Computed values

third intermediate in the aqueous cleavage of the Si-N bond of Si(SiH3)2(NH2)-NHSiH3 (a cluster model of silicon-rich nitride) by OH⁻, 3 further explicit waters, etchant at 1 mol/L, associative path; at this point: adduct / ωB97M-V/SMD//B3LYP-D4 / WBI(Si–N_leaving) 0.56 / intrinsic atomic orbital (IAO) charge on the Si center 1.20 e / q_IAO(leaving N) -1.15 e